First-principles data

AlCOY in #186, neutral missing oxygen atom, periodic cell with 32 atoms by PBEsol -> computed widest band gap in the vicinity of the Fermi level 0.650 eV, computed E$_{gap}$ (HOMO-LUMO) 0.650 eV
germanium disulphide (GeS$_{2}$) in #137, germanium-site iron, 1-in-8 replacement by HSE06+D3(BJ) (remark: doubtful: the moment doesn't fit the electron count, so bands are partly filled on this k-mesh) -> computed widest band gap in the vicinity of the Fermi level 1.239 eV, computed E$_{gap}$ (HOMO-LUMO) 0.000 eV, total spin magnetic moment of the cell 4.5 Bohr magnetons, maximum site-projected spin moment 3.735 Bohr magnetons; vs expt.: undoped GeS2 (amorphous, glass): optical gap 3.2 eV (approximate)